According to PBEsol + Boltzmann transport, half-Heusler MgNiSb (remark: the same calculation in r2SCAN missed its lab check) has an electron mean free path at 295 K, ρλ/ρph of 13.0 nm and a current-weighted electron MFP at 295 K of 13.9 nm.
According to B2GP-PLYP-D3(BJ)//ωB97X-D3(BJ), the gas-phase dissociative ionization e⁻ + SiMe3(NHtBu) → SiMe2(NHtBu) + CH3⁺ + 2 e⁻ (remark: not checked against measurements) has a thermochemical threshold Eth(0 K) of 13.56 eV.